Compound & Symmetry & System & Functional & Remark & Result \\
\hline
ferroelectric LiTaO3 & - & vanadium atom occupying a tantalum lattice site & DD-RSH-CAM & this charge state isn't settled & dNN(V–O) at q = -4 2.09 Å; vanadium displacement from the lattice site in the -4 charge state 0.09 Å \\
PbZrO3 & Pbam & vanadium (V, which isn't a vacancy) on Pb's site, on the 4h site with 8 O neighbours at a mean 2.73 Å & DFT-r2SCAN & - & dNN(V–O) at q = 0 2.08 Å; vanadium displacement from the lattice site in the 0 charge state 0.61 Å; dNN(V–O) at q = -2 2.06 Å; vanadium displacement from the lattice site in the -2 charge state 1.34 Å \\
tetragonal PbTiO3 & P4mm & vanadium (V, which isn't a vacancy) on Pb's site & DFT-HSE06 & - & dNN(V–O) at q = -1 1.98 Å; vanadium displacement from the lattice site in the -1 charge state 0.92 Å \\